[optB88-vdW//rev-vdW-DF2] Langmuir–Hinshelwood step NH3* + O* → NH2* + OH* on the (0001) surface of Ru precovered with 11.8 O per nm², lateral cell area: 1.02 nm² (remark: the same calculation in rev-vdW-DF2 missed its lab check on clean surfaces' barriers): reaction barrier referenced to the separately adsorbed reactants = 1.84 eV, reverse barrier height, E_b,rev, from products at infinite separation on the surface = 0.91 eV, ΔE_TS relative to the clean surface (gas-phase reference for both) = 1.41 eV
[RPBE//rev-vdW-DF2] the reaction C2H2* + O* → CHC* + OH* on Mo(111): reaction barrier referenced to the separately adsorbed reactants = 1.09 eV